{"compound": "La2H4S", "space_group": "R-3m", "method": "r²SCAN", "mean on-site force constant Φii of La [N/m]": 164, "mean on-site force constant Φii of H [N/m]": 49, "mean on-site force constant Φii of S [N/m]": 93}